DFT results

When the (100) surface of Ir2Si (space group Pnma) (13.1 Å film) is calculated with HSEsol (remark: doubtful: it includes the strain energy of another functional's geometry), the surface energy is 2.98 J/m2.
We ran EAM (force field) on the Fe5PdPt4 (101) surface (space group P4/mmm) (10.6 Å thick layer) and found that its surface energy is 2.53 J/m2.
When the CoFe2Ni3 (10-10) surface (space group P-3m1) (8.5 Å thick layer) is calculated with r²SCAN-L (remark: doubtful: it includes the strain energy of another functional's geometry), the surface energy is 2.25 J/m2.
We ran DFT-LDA on the HgTe2Zn (110) surface (space group I-42d) (11.1 Å thick layer) (remark: doubtful: it includes the strain energy of another functional's geometry) and found that its surface energy is 0.33 J/m2.
When the CrB-type yttrium monosilicide (001) surface (space group Cmcm) (11.4 Å thick layer) is calculated with r²SCAN, the surface energy is 1.22 J/m2.
When the Au3In3PdSn3 (11-20) surface (space group P3m1) (4.4 Å thick layer) is calculated with HISS (remark: doubtful: it includes the strain energy of another functional's geometry), the surface energy is 0.77 J/m2.
We ran r²SCAN on the Br5Cs2MoO (100) surface (space group I4mm) (7.5 Å thick layer) and found that its surface energy is 0.10 J/m2.
We ran r²SCAN on the LaPb (001) surface (space group I41/amd) (11.0 Å thick layer) and found that its surface energy is 0.52 J/m2.
When the As2HgK2Na2 (11-20) surface (space group R-3m) (13.3 Å thick layer) is calculated with HSE, the surface energy is 0.27 J/m2.
We ran GGA-PBEsol on the Al6Au3Sr2 (10-10) surface (space group P-62m) (6.9 Å thick layer) and found that its surface energy is 1.05 J/m2.
We ran SevenNet-l3i5 (machine-learned potential) on the B2CRh2Y (100) surface (space group I4/mmm) (7.5 Å thick layer) and found that its surface energy is 1.65 J/m2.
We ran r²SCAN on the (010) surface of Ni2Cu (space group C2/c) (8.6 Å film) (remark: doubtful) and found that its surface energy is 1.98 J/m2.